First-principles data

[GGA-PBEsol] Pb5S2SeTe2 [Imm2], (010) surface, 12.4 Å film: electron affinity χ = 3.55 eV
[TASK] Mg2VBr6 [C2/m], sheet, 1 layer: electron affinity χ = 3.12 eV
[DFT-LDA] Ga₅InTe₃Se₃, neutral Se antisite on the Te site (Se_Te) (site 1 of 3) in a sheet, calculated in a cell of 36 atoms: electron affinity χ = 3.75 eV
[r2SCAN+D3(BJ)] AcFBrI [R3m], sheet, 2 layers (remark: doubtful): electron affinity χ = 2.84 eV
[HSE] (010) Cd₃PbS₄ surface [Cm, #8], 6.3-Å-thick slab: electron affinity χ = 3.07 eV
[r²SCAN] (010) Al₃InAsSb₃ surface [Cm, #8], 10.8-Å-thick slab: electron affinity χ = 4.19 eV
[GGA-PBEsol] (112̄0) LuFrS₂ surface [R3̄m, #166], 9.9-Å-thick slab: electron affinity χ = 2.07 eV
[GGA-PBEsol] tellurium trioxide (TeO₃), N at the O position (N_O) in a sheet, substituted fraction x = 1/24: electron affinity χ = 7.62 eV